Simulation summary

crystal & symmetry & case & method & result \\
\hline
monoclinic Sr5CaO6(131) surface & C2/m, monoclinic & Sr5CaO6 termination above Sr5CaO6, from the bulk band edges & HSE & ionization energy 4.63 eV \\
changchengite (BiIrS) & - & (100) face, BiS termination above Ir & r²SCAN & E_surf 0.99 J m⁻² \\